* SrMgF2 (space group R-3m, no. 166): DFT (PBEsol) bulk modulus 45 GPa
* NiPtRuW (space group I-4m2, no. 119): PET-OMat-S (machine-learned potential) bulk modulus 275 GPa
* KRbCs2Cl2F2 (space group P2/m, no. 10): r2SCAN+D3(BJ) (remark: doubtful) hole mass (harmonic mean over directions) 4.581 m_e
* GaInB2P3Sb (space group Cm, no. 8): hybrid DFT (HSE06) density of states within about 0.2 eV of the Fermi level 0.056 states/eV per atom
* Al2CO (space group P-4m2, no. 115), +1.5% biaxial strain in the (001) plane: DFT (PBEsol) calculated band gap 1.19 eV
* Sr2NF (space group R-3m, no. 166): PET-MAD-S 1.6 (machine-learned potential) formation energy -2.11 eV per atom
* RuYP (space group P-62m, no. 189): PET-OMat-S (machine-learned potential) bulk modulus 136 GPa
* Ni4Ir2NbTa5 (space group I4/mmm, no. 139): DFT (PBEsol) density of states within about 0.4 eV of the Fermi level 0.901 states/eV per atom, shear modulus (Hill average) 76.75 GPa, Young's modulus (Hill average) 208.3 GPa, highest zone-centre vibration of the computed cell 229.3 cm⁻¹, energy of mixing from Nb3IrNi2 and Ta3IrNi2 in the P4/mmm structure -2.182 meV/atom, Poisson's ratio (Hill average) 0.357
* NiTiZr (space group P4/nmm, no. 129): DFT (PBEsol) bulk modulus 139 GPa
* HfSnO4 (space group Pmmm, no. 47), on the lattice of SnGeO4: DFT (r2SCAN) lowest optical phonon at the zone centre (negative if imaginary) -154.7 cm⁻¹
* Ni3Ti5 (space group P4/mmm, no. 123): PET-OMat-S (machine-learned potential) formation energy -0.32 eV per atom
* CdNaTlO2 (space group C2/m, no. 12): DFT (PBEsol) (remark: doubtful) hole mass (harmonic mean over directions) 3.715 m_e